DFT results

Task: estimate the PBEsol result for a CoPd2Ni(1 1 0) slab [No. 25] (10.6-Å-thick slab).
Answer: mean density of states in a window of roughly ±0.2 eV centred on E_F 1.212 states/eV per atom, spin polarization ratio near the Fermi energy -69.86 % and largest atomic spin magnetic moment 2.033 μ_B

Task: estimate the MACE-MPA-0 (machine-learned potential) result for the (001) surface of LaSbO4 [Pbcn] (7.7 Å film).
Answer: surface energy 1.1 J m-2

Q: What does PET-OMAD-S (machine-learned potential) give for neutral antisite nitrogen on the carbon sublattice (N_C) in TiNb2CN2 [No. 164] (24-atom host supercell, chemical potentials taken from the elemental phases)?
A: The E_form is -1.4 eV.

Q: What does r2SCAN give for iron diarsenide (FeAs2) [No. 58]?
A: The computed largest spacing between adjacent energy levels near the Fermi level is 0.485 eV and the computed HOMO-LUMO gap is 0.485 eV.
Experimentally, it has a band gap of 0.22 eV (298 K).

Q: What does PBE+D4 give for Rb4SrMgZn2F12 [No. 139]?
A: The E_form is -2.9 eV per atom.

Task: estimate the PBEsol result for the (001) surface of KF [Fm-3m] (15.9 Å film).
Answer: surface energy 0.2 J m-2

Task: estimate the GFN1-xTB (tight binding) result for SnSi9Ge2 [No. 42].
Answer: compression modulus 76 GPa

Task: estimate the WC result for the (110) surface of CuSn4 [Ccce] (8.3 Å film) (remark: doubtful).
Answer: mean density of states in a window of roughly ±0.2 eV centred on E_F 0.418 states/eV per atom

Task: estimate the LDA result for selenium-site bismuth (Bi_Se) (next to 3 Mo) in NbMoSe4 [No. 187] (doped with 25% bismuth).
Answer: mean density of states in a window of roughly ±0.4 eV centred on E_F 0.697 states/eV per atom

Q: What does revPBE give for HfZr3 [P63/mmc] (remark: doubtful: it includes the strain energy of another functional's geometry)?
A: The E_form is 0.0 eV per atom.

Task: estimate the PBE result for a neutral Ga vacancy (site 1 of 3) in Fe2Ga3Al3 [P2/m] (32-atom cell, from the pure elements).
Answer: E_form 2.5 eV

Q: What does r2SCAN give for a Ga4AlP5(11-20) slab [No. 160] (3.9-Å-thick slab)?
A: The conduction band minimum below the vacuum level is 3.7 eV.

Q: What does r2SCAN give for neutral antisite tellurium on the antimony sublattice (Te_Sb) in a sheet of ScSbSeTe2 (supercell of 35 atoms)?
A: The net μ_spin per cell is 1 μ_B and the largest atomic spin magnetic moment is 0.202 μ_B.

Task: estimate the PBE result for nitrogen-site carbon (C_N) (site 3 of 4) in Zn2SnGeN4 [No. 7] (doped with 12.5% carbon) (remark: doubtful: the moment doesn't fit the electron count, so bands are partly filled on this k-mesh).
Answer: net μ_spin per cell 0.810 μ_B and largest atomic spin magnetic moment 0.207 μ_B

Q: What does PBEsol give for an Y2Al3As2(0 0 1) slab [No. 12] (7.0-Å-thick slab)?
A: The mean density of states in a window of roughly ±0.2 eV centred on E_F is 0.350 states/eV per atom.

Q: What does PBEsol give for the (010) surface of VNbS4 [Cmmm] (16.6 Å film)?
A: The mean density of states in a window of roughly ±0.2 eV centred on E_F is 0.613 states/eV per atom.